Computed values

With r2SCAN+rVV10, we obtain for the reaction O-H* + MoOCl4 → O-MoOCl3* + HCl at a full inhibitor layer of ethanol (bound by EtOH + OH* → C2H5O* + H2O; 3.4 per nm²) on amorphous SiO2 with 4.1 OH per nm² (1.45 nm² cell) (remark: one patch of a glass that a learned potential made; the slab has a lower form) a transition-state H–Cl distance (reacting atoms) of 1.49 Å, a transition-state Mo–O distance (reacting atoms) of 2.08 Å, a transition-state O–H distance (reacting atoms) of 1.31 Å and a transition-state Mo–Cl distance (reacting atoms) of 2.72 Å.

With r2SCAN+rVV10, we obtain for the reaction O-H* + MoCl5 → O-MoCl4* + HCl at a full inhibitor layer of ethanethiol (bound by EtSH + OH* → C2H5S* + H2O; 4.5 per nm²), less one molecule per cell, on amorphous Al₂O₃ surface bearing 7.2 OH groups per nm² (1.11 nm² cell) (remark: one patch of a glass that a learned potential made; the slab has a lower form) a transition-state H–Cl distance (reacting atoms) of 1.46 Å, a transition-state Mo–O distance (reacting atoms) of 1.91 Å, a transition-state O–H distance (reacting atoms) of 1.34 Å and a transition-state Mo–Cl distance (reacting atoms) of 2.70 Å.